Simulation summary

At the HSE06 level, SrBa2TeS2 (Cm, no. 8) shows an energy of mixing from Ba2SrS3 and Ba2SrTe3 in the P-3m1 structure of 53.48 meV/atom.